First-principles data

Crystal & Symmetry & Case & Method & Density of states N(E) averaged over approximately E_F ± 0.4 eV [states/eV per atom] \\
\hline
GaCu4Y & Cmmm & neutral vacancy on the Cu sublattice (V_Cu) (6-fold site), supercell size: 36 atoms & r2SCAN & 0.476 \\